DFT results

epitaxial Re strained to the in-plane lattice of Ir(100) by r2SCAN+rVV10 (remark: this method missed its lab check on wetting) -> energy per atom to add monolayer 1 from the unstrained bulk metal (negative if it wets) 0.34 eV, energy per atom to add monolayer 2 from the unstrained bulk metal -0.03 eV, energy per atom to add monolayer 3 from the unstrained bulk metal -0.03 eV, change in surface energy from the first monolayer, against the bulk metal 0.74 J/m², binding energy per atom of the first monolayer against free atoms (positive if bound) 7.62 eV, energy per atom to bury the first monolayer under the substrate's top layer -1.00 eV
SiCl2I2 adsorbed at the Si-terminated (011) face of MnP-structured RhSi, with axes b < a < c by optB88-vdW//rev-vdW-DF2 (remark: the same calculation in rev-vdW-DF2 missed its lab check on binding energies) -> harmonic free energy of adsorption at 10 Pa (200 °C) 0.36 eV, harmonic free energy of adsorption at 10 Pa (300 °C) 0.61 eV, harmonic free energy of adsorption at 10 Pa (400 °C) 0.87 eV